r2SCAN with HSE06 band edges run on AuSb2 on a SiGe(110) substrate (remark: this method failed its lab check) finished: electron injection barrier = 0.84 eV, hole injection barrier = 0.19 eV